{"formula": "interstitial H near the interface of SiO2 on Si(001) (model 2)", "case": "7.3 Å into the Si from interface 1, bonded to 2 Si at charge +1, bonded to 1 Si at charge -1", "xc": "HISS", "remark": "one site in one model; shallow levels aren't counted; its depth differs with its charge", "equilibrium charge state at E_F = E_VBM of Si [e]": 1, "defect charge state with the Fermi level at the Si conduction band edge [e]": -1}
{"formula": "an N vacancy near the interface of Si3N4 on Si(001)", "case": "0.3 Å into the amorphous Si3N4 from interface 1, at a site bonded to 3 Si", "xc": "HISS", "remark": "one site in one model; shallow levels aren't counted; a nearby site is lower; a lower state of another sort isn't counted; the carrier is trapped on other atoms nearby; the defect moves or rebonds away from this site", "equilibrium charge state at E_F = E_VBM of Si [e]": 1, "defect charge state with the Fermi level at the Si conduction band edge [e]": -1}